First-principles data

r²SCAN+U gives Mn8Sb15AsO33 [Pm] a maximum magnetic moment on an individual atom of 4.19 Bohr magnetons, a net magnetization of 0.00 T and an energy change from FM to the most stable non-FM ordering of -27 meV per magnetic atom.
DFT-PBEsol gives RhAu2Hg2Cd3 [C2/m] a compression modulus of 93 GPa.